{"compound": "NH adsorbed on the bare (111) facet of Rh", "system": "undissociated, 1.01 molecules/nm²", "method": "RPBE", "d_min(N_ads-Rh_surf) [Å]": 1.98}